RPBE run on Pt segregant at the N-terminated Cu(111)/WC-type TaN(0001) coincidence interface, A = 0.66 nm² per solute, coincidence lattice of 4:3 surface meshes, azimuthal rotation 30°, TaN strained by -0.6% and -0.6% (remark: the same calculation in r2SCAN missed its lab check; an idealized interface, with no sites tried inside the TaN; the fracture surfaces are metastable) finished: Rice-Wang change in work of separation per solute atom, solute on the Cu fracture surface (negative if embrittling) = -0.06 eV
RPBE run on B substituting for Si at the coincidence interface of tetragonal MoSi₂(110) with TiN(001), A = 1.06 nm² per solute, coincidence lattice of 6:12 surface meshes, azimuthal rotation 1.7°, TiN strained by 2.7% and -3.8% (remark: the same calculation in r2SCAN missed its lab check; an idealized interface, with no sites tried inside the TiN) finished: Rice-Wang change in work of separation per solute atom, solute on the TiN fracture surface (negative if embrittling) = 2.17 eV
r2SCAN run on Sb at the Σ9 (221)[1-10] symmetric tilt grain boundary in bcc Mo, one solute atom per 0.89 nm² (remark: only its sign was checked against measurements) finished: change in Griffith work of interfacial separation per solute atom (Rice-Wang, negative if embrittling), solute at the energetically preferred site on either fracture surface = -2.41 eV, ΔW_sep (solute at its lowest-energy fracture-surface site) = -0.43 J/m2
r2SCAN run on Mo_Si at the coincidence-site interface between C54 TiSi₂(001) and 3C-SiC(111) terminated by Si, 0.59 nm² per solute atom, 3:7 coincidence of surface unit cells, 10.7° in-plane rotation, strain in SiC of 1.6% and 1%, a-axis shortest and c-axis longest (remark: this method missed its lab check; an idealized interface, with no sites tried inside the SiC) finished: Rice-Wang change in work of separation per solute atom, solute on the TiSi₂ fracture surface (negative if embrittling) = 0.71 eV, ΔW_sep/A, solute on the TiSi₂ fracture surface = 0.19 J/m2
PBEsol run on oxygen solute at the Σ9 (221)[11̄0] coincidence-site-lattice symmetric tilt boundary in bcc tungsten, 0.90 nm² per solute atom (remark: only its sign in r2SCAN was checked against measurements) finished: change in Griffith work of interfacial separation per solute atom (Rice-Wang, negative if embrittling), solute at the energetically preferred site on either fracture surface = -1.60 eV
RPBE run on Be segregated to the coincidence interface between Mo(001) and TiN(001), A = 0.79 nm² per solute, coincidence lattice of 8:9 surface meshes, azimuthal rotation 45°, TiN strained by -0.7% and -0.7% (remark: the same calculation in r2SCAN missed its lab check; an idealized interface, with no sites tried inside the TiN) finished: Rice-Wang change in work of separation per solute atom, solute on the Mo fracture surface (negative if embrittling) = 0.59 eV
RPBE+D4 run on Cl substituting for Si at the coincidence interface of B20 CoSi(001) with two sheets of graphene, one solute in every 0.77 nm², 4:15 surface cells coincident, 15° twist, graphene lattice strained by 0.8% and -3% (remark: the same calculation in r2SCAN missed its lab check; an idealized interface, with no sites tried inside the graphene; the interface was relaxed in a higher electronic state; the host has moments that may be an artifact) finished: Rice-Wang change in work of separation per solute atom, solute on the CoSi fracture surface (negative if embrittling) = -0.77 eV
RPBE run on Mg at the Ir(111)/3C-SiC(111) coincidence interface with Si-terminated SiC, A = 0.77 nm² per solute, coincidence lattice of 4:3 surface meshes, azimuthal rotation 30°, SiC strained by 1.9% and 1.9% (remark: the same calculation in r2SCAN missed its lab check; an idealized interface, with no sites tried inside the SiC; the conductor would break within itself first; includes a transfer of charge that parted faces wouldn't have) finished: Rice-Wang change in work of separation per solute atom, solute on the SiC fracture surface (negative if embrittling) = 0.08 eV
RPBE run on Sb substitution for Si at the Si-terminated CoSi₂(111) ∥ N-terminated wurtzite AlN(0001̄) CSL interface, A = 1.10 nm² per solute, coincidence lattice of 9:13 surface meshes, azimuthal rotation 13.9°, AlN strained by 0.7% and 0.7% (remark: the same calculation in r2SCAN missed its lab check; an idealized interface, with no sites tried inside the AlN; the conductor would break within itself first) finished: Rice-Wang change in work of separation per solute atom, solute on the CoSi₂ fracture surface (negative if embrittling) = -1.17 eV
r2SCAN run on interstitial B at the coincidence interface of B20 CoSi(001) with O-terminated α-quartz SiO2(0001), A = 1.54 nm² per solute, coincidence lattice of 8:7 surface meshes, azimuthal rotation 0°, SiO₂ strained by 2.9% and 1.8% (remark: this method missed its lab check; an idealized interface, with no sites tried inside the SiO2; the partner has distorted; r2SCAN probably overstates its magnetism; the host has moments that may be an artifact; the interface was relaxed in a higher electronic state; the conductor would break within itself first; the fracture surfaces are metastable; the bare oxygen-rich face may have a lower form) finished: Rice-Wang change in work of separation per solute atom, solute on the CoSi fracture surface (negative if embrittling) = -0.12 eV, ΔW_sep/A, solute on the CoSi fracture surface = -0.01 J/m2
r2SCAN+rVV10 run on Ta at the CSL interface of Cu(111) with two graphene layers, one solute in every 0.66 nm², 12:13 surface cells coincident, 16.1° twist, graphene lattice strained by -1.5% and -1.5% (remark: the same calculation in r2SCAN missed its lab check; an idealized interface, with no sites tried inside the graphene) finished: per-solute change in Griffith work of fracture with the solute retained on the graphene surface (Rice-Wang theory, negative if embrittling) = 5.54 eV, per-area change in the work of separation for a solute on the graphene fracture surface = 1.35 J/m2
r2SCAN run on interstitial B at the metastable form of the coincidence interface of RuAl(110) with O-terminated α-quartz SiO2(0001), A = 1.26 nm² per solute, coincidence lattice of 10:6 surface meshes, azimuthal rotation 0°, SiO₂ strained by 1.1% and -1% (remark: this method missed its lab check; an idealized interface, with no sites tried inside the SiO2; the partner has distorted; the clean interface may be only metastable; it's nearly two separate defects in one place; may depend strongly on the coverage; may not be fully relaxed; the host has moments that may be an artifact; the interface was relaxed in a higher electronic state; the conductor would break within itself first; the fracture surfaces are metastable; the bare oxygen-rich face may have a lower form) finished: Rice-Wang change in work of separation per solute atom, solute on the RuAl fracture surface (negative if embrittling) = -0.01 eV, ΔW_sep/A, solute on the RuAl fracture surface = 0.00 J/m2
RPBE run on W-for-Ni substitution at the Σ5 (310)[001] STGB of fluorite NiSi₂, 0.92 nm² per solute atom (remark: not checked against measurements; may depend strongly on the coverage; the fracture surfaces are metastable; the cut leaves faces that lie above the crystal's plain ones) finished: change in Griffith work of interfacial separation per solute atom (Rice-Wang, negative if embrittling), solute at the energetically preferred site on either fracture surface = -0.08 eV
PBEsol run on F in fcc Al at the Σ = 11 symmetric tilt boundary, GB plane (113), rotation axis [11̄0], 0.93 nm² per solute atom (remark: only its sign in r2SCAN was checked against measurements) finished: Rice-Wang change in work of separation per solute atom, solute left in its as-cleaved position (negative if embrittling) = -1.06 eV
RPBE run on Cl substituting for Sc at the coincidence interface of Al3Sc(111) with Si-terminated 3C-SiC(111), one solute atom per 1.16 nm², matched at 4:13 surface cells, rotated by 13.9°, SiC strained by 4.1% and 4.1% (remark: the same calculation in r2SCAN missed its lab check; an idealized interface, with no sites tried inside the SiC; the conductor would break within itself first) finished: Rice-Wang change in work of separation per solute atom, solute on the Al₃Sc fracture surface (negative if embrittling) = -0.88 eV
RPBE run on gallium at the coincidence-lattice interface of molybdenum (110) with the oxygen-terminated (0001) face of α-quartz SiO₂, A = 1.19 nm² per solute, coincidence lattice of 17:6 surface meshes, azimuthal rotation 4.7°, SiO₂ strained by -0.9% and -4.3% (remark: the same calculation in r2SCAN missed its lab check; an idealized interface, with no sites tried inside the SiO2; the partner has distorted; the conductor would break within itself first; the fracture surfaces are metastable; the bare oxygen-rich face may have a lower form) finished: Rice-Wang change in work of separation per solute atom, solute on the Mo fracture surface (negative if embrittling) = -2.09 eV
RPBE run on Mo substituting for Si at the coincidence interface of Si-terminated CoSi2(111) with β-Si3N4(0001), one solute atom per 0.49 nm², matched at 4:1 surface cells, rotated by 0°, Si3N4 strained by -1.2% and -1.2% (remark: the same calculation in r2SCAN missed its lab check; an idealized interface, with no sites tried inside the Si3N4; depends on the coverage, as the cell is narrow; the fracture surfaces are metastable) finished: Rice-Wang change in work of separation per solute atom, solute on the CoSi₂ fracture surface (negative if embrittling) = -0.25 eV
RPBE run on Pd at the coincidence interface of Mo(110) with Ru(0001), one solute atom per 1.05 nm², matched at 15:16 surface cells, rotated by 24.7°, Ru strained by 3% and 0.9% (remark: the same calculation in r2SCAN missed its lab check; an idealized interface, with no sites tried inside the Ru) finished: Rice-Wang change in work of separation per solute atom, solute on the Mo fracture surface (negative if embrittling) = -0.78 eV
PBEsol run on W-segregated Cu(111)/Ru(0001) coincidence interface, 0.72 nm² of interface per solute atom, supercell with 13:12 surface cells, rotation angle 16.1°, in-plane strains in Ru of -2.7% and -2.7% (remark: the same calculation in r2SCAN missed its lab check; an idealized interface, with no sites tried inside the Ru; the conductor would break within itself first) finished: Rice-Wang change in work of separation per solute atom, solute on the Ru fracture surface (negative if embrittling) = 1.14 eV
r2SCAN+rVV10 run on Al at the CSL interface of Rh(111) with two graphene layers, one solute in every 0.81 nm², 13:16 surface cells coincident, 13.9° twist, graphene lattice strained by -1.6% and -1.6% (remark: the same calculation in r2SCAN missed its lab check; an idealized interface, with no sites tried inside the graphene; the host has moments that may be an artifact) finished: Rice-Wang change in work of separation per solute atom, solute on the Rh fracture surface (negative if embrittling) = 0.02 eV, W_sep(segregated) − W_sep(clean), solute on the Rh free surface = 0.00 J/m2
PBEsol run on Ti at the coincidence interface of Mo(110) with β-Si3N4(0001), one solute atom per 1.05 nm², matched at 15:2 surface cells, rotated by 19.5°, Si3N4 strained by 3.6% and 1.5% (remark: the same calculation in r2SCAN missed its lab check; an idealized interface, with no sites tried inside the Si3N4; the fracture surfaces are metastable; the parted face has a broken bond, near which the guest sits; includes a transfer of charge that parted faces wouldn't have) finished: Rice-Wang change in work of separation per solute atom, solute on the Si₃N₄ fracture surface (negative if embrittling) = -1.64 eV
RPBE run on Mg impurity at the (202̄1) symmetric tilt boundary with [12̄10] tilt axis in hexagonal close-packed Ru, 0.72 nm² per solute atom (remark: only its sign in r2SCAN was checked against measurements) finished: Rice-Wang change in work of separation per solute atom, solute left in its as-cleaved position (negative if embrittling) = -0.81 eV
PBEsol run on Fe in fcc Cu at the Σ = 11 symmetric tilt boundary, GB plane (113), rotation axis [11̄0], 0.85 nm² per solute atom (remark: only its sign in r2SCAN was checked against measurements) finished: change in Griffith work of interfacial separation per solute atom (Rice-Wang, negative if embrittling), solute at the energetically preferred site on either fracture surface = -0.10 eV
RPBE run on Zr on a Cu site at the Σ5 (310)[001] symmetric tilt grain boundary of θ-phase CuAl₂, 0.91 nm² per solute atom (remark: not checked against measurements; a lower, rearranged form isn't counted; may depend strongly on the coverage) finished: change in Griffith work of interfacial separation per solute atom (Rice-Wang, negative if embrittling), solute at the energetically preferred site on either fracture surface = 0.01 eV